1. RuRh₂Zn in I4̄m2, No. 119: LAK N(E) within ~0.2 eV of EF 0.930 states/eV per atom, Fermi-surface average of vF 3.515 10⁵ m/s
2. V₆PdSb in Pm3̄, No. 200: MACE-MPA-0 (machine-learned potential) softest optical mode frequency at q = 0 (negative if unstable) 66.42 cm⁻¹
3. K2HfBr6 in C2/m: HSE06 (remark: doubtful: it includes the strain energy of another functional's geometry) ΔEf -1.82 eV per atom
4. B1 ZrC, +2% strain along [111], no Poisson relaxation: SG4 N(E) within ~0.2 eV of EF 0.155 states/eV per atom, Fermi-surface average of vF 5.354 10⁵ m/s, strain energy per atom 6.808 meV atom⁻¹, uniaxial stress (+ tensile, − compressive) 8.700 GPa
5. LaRu in Pm3̄m, No. 221: HSE06 bulk modulus B0 98 GPa
6. wurtzite CdSe in P63mc, +1% biaxial strain in the (10-10) plane: LDA strain energy per atom 1.294 meV atom⁻¹, average in-plane normal stress (+ tensile, − compressive) 0.754 GPa
7. Ti₃TaIn₂ in P4/mmm, No. 123, under an applied pressure of 5 GPa: HSE06 softest optical mode frequency at q = 0 (negative if unstable) 102.3 cm⁻¹
8. Co₃Rh in Pm3̄m, No. 221, at the lattice parameters of Ir₃Rh: PBEsol softest optical mode frequency at q = 0 (negative if unstable) 38.09 cm⁻¹
9. NbCo₅ in P6̄2m, No. 189: PBEsol bulk modulus B0 243 GPa
10. Cs2O8IBr in I-4m2, +0.5% biaxial strain in the (001) plane: PBEsol (remark: without LO-TO splitting) highest phonon wavenumber at q = 0 (without LO–TO splitting) 868 cm⁻¹
11. WZnAl2 in I-4m2, +1% biaxial strain in the (001) plane: r²SCAN N(E) within ~0.2 eV of EF 0.125 states/eV per atom, strain energy per atom 3.331 meV atom⁻¹, average in-plane normal stress (+ tensile, − compressive) 3.595 GPa
12. chalcopyrite MgSiAs2 in I-42d, +3% biaxial strain in the (001) plane, other dimensions held: LDA (remark: without LO-TO splitting) highest phonon wavenumber at q = 0 (without LO–TO splitting) 370 cm⁻¹
13. Al₄BSb₅ in R3m, No. 160: r²SCAN unit cell dimension a 4.246 Å, c-axis length 52.44 Å, density 4.426 g/cm^3, avg. NN distance rNN 2.555 Å
14. Sc8Se7S5 in C2: PBEsol ΔEf -1.83 eV per atom
15. Sr₂BiH₂ in I4/mmm, No. 139: HISS computed energy gap 0.00 eV
16. Sr2Ca4Te5Se in C2/m: r²SCAN computed energy gap 2.02 eV
17. SrV2O6 in C2/m: DD-r2SCANH computed minimum direct band gap 4.875 eV
18. HfRhPtMg in I4̄m2, No. 119: HSE06 N(E) within ~0.2 eV of EF 0.224 states/eV per atom, Fermi-surface average of vF 8.601 10⁵ m/s
19. Mn₂RuC₆P₆ in P3̄1m, No. 162: HSE06 (remark: not the ground state) volume per atom 20.8 A^3/atom
20. D022 NbAl₃, (110) plane strained biaxially by -1.6%: optB88-vdW volume per atom 15.7 A^3/atom
21. V₃Mo₂ in Fmmm, No. 69: HSEsol volume per atom 13.6 A^3/atom
22. Sc₅Al₃N₈ in P4mm, No. 99: LDA (remark: doubtful: the gap is so narrow that the bands may be crossed or inverted) computed minimum direct band gap 0.139 eV
23. Au₂Ni₄In₂BC in I4/mmm, No. 139: PBEsol softest optical mode frequency at q = 0 (negative if unstable) -53.20 cm⁻¹
24. Hf₆Ga₂C in P4/mmm, No. 123, at the lattice parameters of Ti₆Ga₂C: r²SCAN (remark: without LO-TO splitting) highest phonon wavenumber at q = 0 (without LO–TO splitting) 824 cm⁻¹